First-principles data

[r2SCAN molecular dynamics] In0.5Ga0.5As(110) surface without adsorbates, recoil ejection of As from the surface, kick along the outward normal to the As atom, which has 2 As-In and 1 As-Ga bonds to the surface and is outermost, 1.46 nm² cell at 0 K (remark: not checked against measurements): estimated residual outward kinetic energy of As after escape, for a recoil energy of 7.208 eV = 0.51 eV, estimated residual outward kinetic energy of As after escape, for a recoil energy of 7.604 eV = 1.19 eV